Computed values

[GGA-PBEsol] ZrAuIn in P63mc: c33 = 128.7 GPa, c44 = 59.40 GPa, Poisson's ratio (Voigt–Reuss–Hill average) = 0.294, longitudinal sound velocity vl (polycrystalline) = 4.115 km/s, polycrystalline shear wave velocity = 2.224 km/s, Debye temperature derived from elastic moduli = 270.5 K